Relaxed structures from a DFT study of Si on Al's site at the As core of the 90° Shockley partial in AlAs (F-43m)

They can include metastable forms and reference structures, such as a clean host or a free molecule. Learned potentials proposed many of the starting structures, and made any amorphous part.

The defect in the dipole's cell (Al287As288Si, charge +1), relaxed in r2SCAN:
576
Lattice="19.6482 -19.728 0.0167 22.0094 19.728 -0.0284 0 0 16.0645" pbc="T T T"
As 20.445 -16.86 0.034
Al 22.737 -16.026 0.034
As 15.681 -13.572 0.029
As 22.631 -13.568 0.019
Al 18.004 -12.745 0.026
Al 24.914 -12.704 0.006
As 10.993 -10.303 0.038
As 17.976 -10.279 0.014
Al 13.323 -9.458 0.013
Al 20.298 -9.457 0.008
Al 15.713 -6.171 0.001
Al 29.499 -6.25 0
Al 8.619 -6.141 0.026
As 8.537 -3.672 0.03
As 36.22 -3.711 0.048
Al 3.819 -2.871 0.031
As 38.189 -0.419 0.019
Al 1.112 0.413 0.047
As 35.47 2.817 0.025
As 7.641 2.886 -0.001
Al 37.786 3.691 0.014
As 30.655 6.093 0.031
As 16.741 6.2 -0.006
As 23.635 6.171 -0.011
Al 33 6.924 0.029
Al 19.045 7.012 -0.011
Al 25.971 6.98 -0.005
As 26.003 9.447 0
As 19.06 9.463 -0.002
Al 14.456 10.25 0.014
Al 21.364 10.29 -0.005
Al 28.332 10.267 0.015
As 21.32 12.75 0.001
As 28.308 12.739 0.004
Al 16.69 13.562 0.014
Al 23.63 13.566 -0.001
As 23.518 16.025 -0.002
Al 18.847 16.856 0.008
Al 31.8 -2.994 0.121
As 3.459 -0.422 0.102
Al 35.813 0.349 0.096
Al 7.998 0.428 0.074
Al 30.65 3.603 0.066
As 14.418 12.689 0.051
Al 14.068 0.639 0.158
As 32.207 -0.673 0.418
Al 11.522 0.647 1.537
As 12.251 -3.613 1.876
As 28.79 -0.482 1.935
Al 24.376 0.421 1.91
As 10.966 2.985 1.941
As 16.997 -16.845 2.036
Al 19.305 -16.019 2.042
As 19.18 -13.562 2.031
As 26.069 -13.521 1.998
Al 14.476 -12.794 2.039
Al 21.487 -12.739 2.026
As 14.476 -10.304 2.027
As 21.449 -10.281 2.015
As 28.339 -10.264 1.99
Al 16.809 -9.467 2.024
Al 30.654 -9.5 1.998
Al 9.829 -9.433 2.043
Al 23.753 -9.449 2.01
As 30.645 -7.074 1.994
As 16.853 -6.992 2.02
As 23.777 -6.994 2.001
As 9.839 -6.933 2.032
Al 19.191 -6.172 2.009
Al 26.086 -6.185 1.992
Al 12.187 -6.105 1.964
As 5.043 -3.676 2.043
As 19.325 -3.705 2.006
As 26.172 -3.728 1.983
Al 14.676 -2.859 1.976
Al 21.668 -2.864 1.987
Al 28.481 -2.935 1.977
As 15.185 -0.429 2.039
As 22.012 -0.412 1.967
Al 17.502 0.425 1.991
Al 39.335 0.434 1.998
As 4.239 2.867 2.019
As 17.753 2.876 1.993
As 24.691 2.872 1.974
Al 34.21 3.49 2.042
Al 20.069 3.715 1.989
Al 27.069 3.663 1.978
Al 6.49 3.764 1.982
Al 13.239 3.832 1.996
As 34.163 6.017 2.036
As 27.142 6.137 1.997
As 20.172 6.172 1.995
As 13.297 6.254 1.999
Al 29.492 6.938 2.04
Al 8.709 7.032 1.958
Al 15.608 7.013 2.004
Al 22.488 7.004 1.996
As 29.514 9.429 2.023
As 15.612 9.451 2.015
As 22.521 9.465 2.003
Al 17.907 10.28 2.004
Al 24.841 10.287 2.006
As 17.862 12.731 2.005
As 24.814 12.753 2.008
Al 20.153 13.566 2.01
Al 27.136 13.584 2.013
As 20.035 16.026 2.006
Al 22.327 16.85 2.005
As 22.012 19.306 2.028
Al 32.927 -6.237 2.089
Al 7.365 -2.804 2.07
Al 35.094 -2.822 2.064
Al 4.67 0.425 2.075
As 31.775 2.727 2.108
As 32.87 -3.807 2.162
As 34.667 -0.39 2.165
As 7.067 -0.347 2.193
Al 31.103 0.323 2.279
As 11.817 -0.425 3.74
Al 11.178 -2.815 3.939
Al 27.683 0.405 3.886
Al 22.756 -16.024 4.049
As 15.69 -13.582 4.044
As 22.638 -13.568 4.034
Al 18.013 -12.749 4.038
Al 24.93 -12.735 4.022
As 10.993 -10.304 4.044
As 17.981 -10.285 4.029
As 24.887 -10.286 4.014
Al 20.301 -9.46 4.022
Al 27.187 -9.482 4.001
Al 13.315 -9.432 4.024
As 20.337 -6.998 4.014
As 27.184 -7.048 4
As 13.338 -6.936 4.002
Al 29.5 -6.323 3.998
Al 22.653 -6.164 4.007
Al 15.693 -6.144 4.022
Al 8.682 -6.04 4.043
As 29.49 -3.911 3.971
As 15.795 -3.666 4.023
As 22.773 -3.705 3.998
As 36.28 -3.742 4.013
Al 3.806 -2.876 4.043
Al 18.18 -2.867 4.007
Al 25.094 -2.88 3.988
As 18.534 -0.416 4.035
As 25.374 -0.425 3.967
Al 1.161 0.426 4.036
Al 14.087 0.43 4.039
Al 20.894 0.426 3.992
Si 35.986 0.363 3.957
As 28.211 2.829 4.011
As 14.33 2.885 3.971
As 21.194 2.878 3.994
As 7.565 3.011 4.016
Al 16.633 3.713 3.997
Al 23.535 3.71 3.983
Al 37.852 3.687 4.028
Al 9.843 3.823 3.981
As 16.724 6.164 4.007
As 23.644 6.174 3.998
As 9.859 6.255 3.961
Al 32.996 6.925 4.024
Al 12.155 7.045 4.002
Al 19.03 6.993 4.003
Al 25.979 6.993 4
As 19.053 9.447 4.007
As 12.154 9.473 4.004
As 26.021 9.467 4.009
Al 14.466 10.244 4.026
Al 21.358 10.279 4.01
Al 28.354 10.303 4.021
As 21.318 12.739 4.013
As 28.36 12.794 4.016
Al 16.722 13.534 4.018
Al 23.626 13.559 4.014
As 23.511 16.019 4.012
Al 18.886 16.851 4.023
As 20.46 -16.852 4.053
As 8.711 -3.516 4.05
As 3.494 -0.419 4.052
As 38.289 -0.382 4.071
As 35.545 2.767 4.052
Al 30.637 3.585 4.098
As 30.652 6.078 4.067
As 14.445 12.678 4.052
Al 31.714 -3.035 4.181
Al 8.048 0.616 4.294
As 31.23 -0.618 4.676
Al 10.372 0.642 5.389
As 28.918 -0.61 5.736
As 34.939 -0.442 5.924
As 10.98 2.961 5.944
As 26.07 -13.517 6.046
Al 14.521 -12.742 6.048
Al 21.491 -12.739 6.043
As 14.494 -10.269 6.03
As 21.449 -10.28 6.032
As 28.343 -10.259 6.011
Al 16.825 -9.452 6.033
Al 23.754 -9.451 6.02
Al 30.653 -9.478 6.03
Al 9.829 -9.433 6.048
As 16.863 -6.985 6.02
As 23.776 -6.998 6.015
As 30.65 -7.045 6.028
As 9.84 -6.933 6.047
Al 19.198 -6.168 6.019
Al 26.087 -6.202 6.008
Al 12.185 -6.099 6.027
As 26.164 -3.752 5.999
As 5.018 -3.707 6.043
As 19.326 -3.706 6.008
As 12.246 -3.601 6.027
Al 28.48 -3.022 5.966
Al 21.666 -2.866 6.004
Al 35.164 -2.938 6.016
Al 7.329 -2.829 6.046
As 21.992 -0.414 6.002
Al 17.397 0.427 6.049
Al 24.318 0.443 5.979
As 17.736 2.871 6.008
As 24.669 2.889 5.999
Al 20.062 3.707 6.002
Al 27.033 3.702 5.99
Al 6.491 3.766 6.048
Al 13.252 3.771 5.963
As 34.213 6.127 6.028
As 13.294 6.207 5.993
As 20.168 6.167 6.01
As 27.128 6.165 6.015
Al 8.714 7.03 5.983
Al 15.599 7 6.013
Al 22.487 6.995 6.007
Al 29.479 6.963 6.047
As 15.61 9.441 6.031
As 29.51 9.447 6.033
As 22.517 9.456 6.017
Al 17.911 10.262 6.017
Al 24.838 10.274 6.018
As 17.876 12.711 6.018
As 24.804 12.737 6.021
Al 20.165 13.558 6.024
Al 27.124 13.562 6.02
As 20.057 16.02 6.025
Al 22.349 16.852 6.029
As 22.098 19.316 6.04
As 17.003 -16.838 6.083
Al 19.315 -16.015 6.068
As 19.182 -13.559 6.051
Al 32.954 -6.266 6.078
As 32.927 -3.826 6.132
Al 14.654 -2.838 6.054
As 15.003 -0.38 6.144
Al 4.519 0.417 6.106
Al 39.425 0.452 6.07
As 31.965 2.822 6.13
As 4.231 2.874 6.052
Al 34.311 3.654 6.068
As 6.81 -0.417 6.152
Al 32.648 0.445 6.36
As 10.355 -0.397 7.707
Al 27.923 0.417 7.844
As 25.529 -0.412 7.918
Al 9.875 3.799 7.95
Al 24.925 -12.691 8.039
As 17.981 -10.271 8.047
As 24.901 -10.245 8.031
Al 13.323 -9.453 8.041
Al 20.303 -9.452 8.04
Al 27.209 -9.441 8.018
As 13.364 -6.973 8.016
As 20.338 -6.988 8.031
As 27.231 -6.992 8.018
Al 15.712 -6.169 8.033
Al 22.658 -6.158 8.023
Al 29.543 -6.205 8.03
As 36.288 -3.779 8.029
As 15.842 -3.704 8.024
As 22.784 -3.694 8.012
As 29.611 -3.743 8.011
Al 18.204 -2.879 8.021
Al 25.11 -2.859 7.995
Al 10.861 -2.823 7.955
As 18.558 -0.431 8.013
As 38.311 -0.432 8.047
Al 20.884 0.431 8.001
Al 36.009 0.405 7.954
As 7.639 2.887 8.032
As 21.187 2.882 8.013
As 28.242 2.857 7.973
As 14.357 3.033 8.013
Al 23.525 3.719 8.007
Al 16.68 3.761 8.018
As 9.859 6.231 7.985
As 16.741 6.2 8.023
As 23.632 6.177 8.021
Al 32.996 6.941 8.038
Al 12.161 7.009 8.003
Al 19.046 7.012 8.021
Al 25.968 6.986 8.027
As 12.159 9.44 8.008
As 19.06 9.463 8.031
As 26.001 9.452 8.032
Al 14.462 10.239 8.041
Al 21.367 10.285 8.028
Al 28.331 10.27 8.043
As 21.326 12.744 8.035
As 28.306 12.741 8.035
Al 16.725 13.502 8.026
Al 23.636 13.562 8.035
As 23.527 16.021 8.039
Al 18.901 16.83 8.04
As 20.46 -16.853 8.081
Al 22.749 -16.018 8.073
As 15.691 -13.556 8.066
As 22.642 -13.558 8.053
Al 18.016 -12.735 8.06
As 10.992 -10.291 8.059
Al 8.618 -6.139 8.057
As 8.535 -3.67 8.062
Al 3.827 -2.873 8.069
As 3.491 -0.422 8.147
Al 1.16 0.422 8.108
Al 7.994 0.429 8.109
As 35.502 2.832 8.075
Al 30.647 3.618 8.09
Al 37.822 3.714 8.061
As 30.654 6.103 8.053
As 14.434 12.68 8.077
Al 31.934 -3.014 8.2
Al 14.071 0.639 8.19
As 32.512 -0.607 8.669
Al 11.524 0.645 9.566
As 34.77 -0.608 9.813
As 12.251 -3.611 9.908
As 28.813 -0.472 9.899
Al 24.366 0.43 9.941
As 26.069 -13.52 10.031
As 21.453 -10.277 10.046
As 28.337 -10.265 10.022
Al 30.652 -9.511 10.028
Al 23.758 -9.444 10.041
As 30.642 -7.084 10.025
As 23.785 -6.988 10.029
Al 19.192 -6.168 10.04
Al 26.095 -6.178 10.021
Al 12.187 -6.103 9.996
As 19.323 -3.702 10.037
As 26.188 -3.718 10.002
Al 14.676 -2.858 10.009
Al 21.665 -2.861 10.017
Al 28.499 -2.931 10.005
As 22.006 -0.409 9.998
Al 17.503 0.428 10.027
As 17.752 2.879 10.026
As 24.688 2.879 10.004
As 10.966 2.982 9.972
Al 20.068 3.719 10.024
Al 27.064 3.672 10.009
Al 6.492 3.765 10.017
Al 13.239 3.829 10.027
As 27.14 6.143 10.028
As 34.152 6.07 10.046
As 20.171 6.176 10.032
As 13.297 6.25 10.03
Al 8.708 7.03 9.99
Al 15.609 7.007 10.035
Al 22.488 7.005 10.032
As 15.613 9.444 10.047
As 22.52 9.466 10.04
Al 17.908 10.273 10.042
Al 24.841 10.286 10.042
As 24.814 12.752 10.047
Al 20.159 13.553 10.046
Al 27.136 13.582 10.049
Al 22.334 16.848 10.046
As 16.997 -16.844 10.087
Al 19.306 -16.015 10.085
As 19.182 -13.558 10.067
Al 14.479 -12.774 10.072
Al 21.49 -12.736 10.059
As 14.476 -10.29 10.057
Al 16.812 -9.46 10.056
Al 9.828 -9.429 10.071
As 16.854 -6.987 10.052
As 9.839 -6.93 10.063
Al 32.935 -6.302 10.127
As 5.045 -3.678 10.083
Al 35.15 -3.038 10.054
Al 7.367 -2.806 10.107
As 15.186 -0.428 10.073
Al 4.678 0.425 10.125
Al 39.35 0.432 10.074
As 31.763 2.776 10.144
As 4.242 2.867 10.059
Al 34.199 3.571 10.069
Al 29.489 6.948 10.067
As 29.513 9.436 10.05
As 17.864 12.725 10.052
As 20.045 16.009 10.052
As 22.026 19.305 10.065
As 32.891 -3.872 10.239
As 7.073 -0.349 10.233
Al 31.063 0.397 10.373
As 11.817 -0.425 11.772
Al 27.705 0.399 11.892
As 24.882 -10.29 12.046
Al 27.183 -9.488 12.034
As 27.177 -7.053 12.03
As 20.338 -6.998 12.043
As 13.338 -6.932 12.034
Al 29.494 -6.338 12.032
Al 22.654 -6.163 12.035
As 29.479 -3.924 11.995
As 22.774 -3.703 12.022
Al 18.182 -2.865 12.041
Al 25.095 -2.877 12.008
Al 11.18 -2.815 11.973
As 25.39 -0.422 11.98
As 38.126 -0.424 12.005
Al 20.899 0.427 12.028
Al 35.742 0.404 12.007
As 28.209 2.828 12.036
As 14.331 2.885 12.004
As 21.196 2.879 12.027
As 7.566 3.008 12.05
Al 16.633 3.713 12.031
Al 23.537 3.71 12.019
Al 9.844 3.819 12.013
As 9.857 6.25 11.992
As 16.723 6.165 12.042
As 23.645 6.174 12.033
Al 12.153 7.038 12.033
Al 19.028 6.997 12.041
Al 25.982 6.991 12.038
As 12.15 9.464 12.035
As 26.023 9.465 12.045
Al 21.356 10.28 12.049
Al 18.869 16.85 12.049
As 20.457 -16.857 12.091
Al 22.752 -16.026 12.086
As 15.681 -13.574 12.074
As 22.634 -13.571 12.068
Al 18.005 -12.748 12.071
Al 24.926 -12.738 12.055
As 10.992 -10.292 12.075
As 17.979 -10.284 12.06
Al 20.3 -9.46 12.053
Al 13.316 -9.426 12.059
Al 15.695 -6.141 12.055
Al 8.684 -6.043 12.078
As 15.796 -3.664 12.056
As 36.261 -3.748 12.105
As 8.712 -3.518 12.086
Al 3.801 -2.877 12.082
As 3.482 -0.421 12.094
As 18.537 -0.414 12.07
Al 1.142 0.418 12.088
Al 14.087 0.43 12.073
As 35.457 2.851 12.057
Al 30.621 3.619 12.146
Al 37.796 3.691 12.052
As 30.645 6.103 12.096
Al 32.991 6.941 12.062
As 19.048 9.453 12.052
Al 14.465 10.223 12.062
Al 28.356 10.301 12.056
As 14.444 12.65 12.098
As 21.313 12.738 12.057
As 28.361 12.792 12.051
Al 16.711 13.527 12.068
Al 23.622 13.559 12.053
As 23.505 16.018 12.057
Al 31.697 -3.049 12.233
Al 8.05 0.614 12.333
As 31.174 -0.628 12.651
Al 10.374 0.641 13.425
As 28.894 -0.636 13.754
As 28.334 -10.271 14.043
As 23.764 -7.007 14.045
Al 26.074 -6.213 14.039
As 26.138 -3.762 14.021
As 19.331 -3.706 14.039
Al 28.454 -3.052 13.997
Al 21.672 -2.867 14.035
As 22.009 -0.416 14.032
As 34.776 -0.442 14.049
Al 24.344 0.434 14.011
Al 39.267 0.413 14.05
As 17.737 2.871 14.042
As 24.673 2.883 14.032
As 10.981 2.961 13.977
Al 20.063 3.706 14.036
Al 27.039 3.688 14.031
Al 13.252 3.771 13.996
As 13.293 6.207 14.027
As 20.168 6.166 14.044
Al 8.71 7.021 14.014
Al 15.598 6.999 14.05
Al 22.488 6.994 14.042
As 16.961 -16.857 14.092
Al 19.279 -16.033 14.091
As 19.167 -13.572 14.081
As 26.065 -13.523 14.078
Al 14.51 -12.742 14.082
Al 21.477 -12.749 14.075
As 14.492 -10.268 14.063
As 21.44 -10.29 14.064
Al 16.823 -9.453 14.066
Al 23.744 -9.46 14.052
Al 30.643 -9.494 14.061
Al 9.832 -9.437 14.089
As 30.629 -7.067 14.062
As 16.864 -6.985 14.052
As 9.843 -6.937 14.083
Al 32.929 -6.285 14.111
Al 19.199 -6.169 14.051
Al 12.187 -6.1 14.062
As 5.018 -3.709 14.077
As 12.248 -3.602 14.06
Al 35.079 -2.897 14.096
Al 7.328 -2.83 14.08
Al 14.656 -2.838 14.088
Al 4.515 0.413 14.141
Al 17.399 0.427 14.083
As 31.928 2.834 14.148
As 4.231 2.87 14.084
Al 34.266 3.67 14.095
Al 6.49 3.762 14.081
As 34.198 6.141 14.07
As 27.134 6.155 14.05
Al 29.481 6.964 14.092
As 15.608 9.439 14.072
As 29.511 9.447 14.07
As 22.517 9.455 14.052
Al 17.902 10.277 14.061
Al 24.839 10.272 14.053
As 17.856 12.73 14.079
As 24.804 12.736 14.055
Al 20.148 13.569 14.062
Al 27.124 13.56 14.054
As 20.026 16.029 14.066
Al 22.318 16.859 14.061
As 21.995 19.316 14.055
As 32.876 -3.863 14.173
As 6.808 -0.419 14.187
As 15.004 -0.379 14.178
Al 32.464 0.423 14.406
As 10.359 -0.397 15.741
Al 27.963 0.391 15.907
As 29.524 -3.819 16.041
As 22.782 -3.698 16.045
Al 25.11 -2.865 16.032
Al 10.862 -2.824 15.988
As 18.565 -0.433 16.044
As 25.55 -0.421 15.955
Al 20.894 0.425 16.031
As 28.247 2.839 16.013
As 21.19 2.877 16.044
As 14.356 3.034 16.046
Al 23.529 3.712 16.041
Al 9.875 3.8 15.982
As 9.858 6.231 16.018
Al 12.16 7.012 16.037
As 12.156 9.441 16.042
As 24.884 -10.262 16.063
Al 27.19 -9.466 16.051
As 13.365 -6.977 16.05
As 20.334 -6.992 16.064
As 27.194 -7.026 16.051
Al 22.654 -6.162 16.056
As 15.845 -3.705 16.056
Al 18.209 -2.881 16.054
Al 16.68 3.76 16.052
